crystal & space group & system & theory & remark & result \\
\hline
VW$_{2}$Ge$_{3}$Si$_{3}$ & I4mm & - & PBEsol & - & second-order elastic constant C$_{33}$ 432.3 GPa; second-order elastic constant C$_{44}$ 186.9 GPa; Poisson's ratio (Voigt–Reuss–Hill average) 0.180; polycrystalline longitudinal sound velocity 6.521 km s⁻¹; polycrystalline transverse sound velocity 4.075 km s⁻¹; Debye characteristic temperature from elastic data 556.2 K \\
ordered Mg$_{0.5}$Cd$_{0.5}$Se$_{0.25}$Te$_{0.75}$ & R3m & vanadium substitutional on cadmium (next to 4 Te), sublattice concentration 1/8 & MACE-MPA-0 (machine-learned potential) & - & substitution energy E$_{sub}$ 1.50 eV \\
ordered CaAuP$_{0.5}$Sb$_{0.5}$ & P3m1 & (11$\bar{2}$0) facet, slab thickness = 8.9 Å & HSE12s & - & calculated lowest direct bandgap 1.166 eV \\
ZrWCoSi2 & I-4m2 & (100) surface, 7.5 Å film & BLYP & doubtful: it includes the strain energy of another functional's geometry & specific surface energy 1.42 J/m2 \\
WPd5Cu4 & P4/mmm & (110) surface, 7.9 Å film & SG4 & - & WF 4.78 eV \\
Pd$_{2}$CuIn & P4/mmm & neutral boron at an interstitial site, pure-element reservoirs, 32-atom supercell & PBEsol & - & ΔE$_{f}$ 0.43 eV \\
TaNbWCo$_{9}$ & Amm2 & neutral tantalum on the cobalt site (next to 8 Co, 2 Nb, 1 Ta and 1 W), pure-element reservoirs, 24-atom supercell & PBEsol & - & ΔE$_{f}$ 1.47 eV \\
Ti$_{4}$CrAlN$_{2}$ & P$\bar{6}$m2 & - & HISS & - & largest local magnetic moment (spin contribution) 3.696 Bohr magnetons \\